compound, symmetry, case, method, remark, result
GaAs, F-43m, "ordered alloy with C on 1 of 8 As sites, neutral Ga8As7C cell of symmetry F-43m, in tension along [111], other stresses relaxed", RPBE, -, true stress σ at a tensile strain of 13.8% 8.47 GPa; true stress σ at a tensile strain of 15% 7.78 GPa
amorphous SiO2 with one added Mg atom, -, Fermi level at the middle of the band gap, PBEsol on r²SCAN geometries, not checked against measurements; a learned potential made the glass, most stable charge state 2 e